DFT results

formula, space group, case, functional, WF [eV]
Y3ScAl8, R3m, "(10-11)-oriented surface, half a layer of Al termination above Y, 3 Al, Y, Al and Sc", r2SCAN meta-GGA, 3.58
Mo5As4, I4/m, "(310) surface, ending in As over Mo, As and Mo", r2SCAN meta-GGA, 4.52
Y10Ge3Sb3, P-62m, "(10-11)-oriented surface, half a layer of Y termination above Sb", r2SCAN meta-GGA, 3.13
NdCoSi3, I4mm, "(001) surface, ending in Co over 2 Si", r2SCAN meta-GGA, 4.42
Hf6Rh7Al16, Fm-3m, "(110)-oriented surface, 2 Al termination above 2 Hf", r2SCAN meta-GGA, 4.35
α-MnAs, P6_3/mmc, "(10-10)-oriented surface, As termination above 2 Mn", r2SCAN meta-GGA, 4.86
Rb4Au7Sn2, R-3m, "(10-11)-oriented surface, Au termination above RbAu", r2SCAN meta-GGA, 3.32
Ag3BiSe4, C2/m, "(42-1)-oriented surface, Se termination above Ag3BiSe2", r2SCAN meta-GGA, 4.99
Ca3GaO, Pm-3m, "(100) surface, ending in CaGa over Ca2O", r2SCAN meta-GGA, 2.80
Eu3Bi2S4F4, I4/mmm, "(101) surface, ending in F over Eu and S", r2SCAN+rVV10, 3.16
CuMnCr4Se8, F-43m, "(100)-oriented surface, Cu termination above 2 Se", r2SCAN meta-GGA, 5.45
YPt2Sn, P6_3/mmc, "(10-10)-oriented surface, 2 Sn termination above YPt2", r2SCAN meta-GGA, 4.42
PdIn, Pm-3m, "(111)-oriented surface, half a layer of Pd termination above In", r2SCAN meta-GGA, 4.43
CaBe2Ge2-type HoIr2Si2, -, "(001)-oriented surface, Ho termination above Ir", r2SCAN meta-GGA, 2.54
Sm2Co5Ga2, R-3m, "(10-11) surface, ending in Co over Sm", r2SCAN meta-GGA, 3.11
Tm2Pt, Pnma, "(100)-oriented surface, half a layer of Tm termination above Tm", r2SCAN meta-GGA, 2.80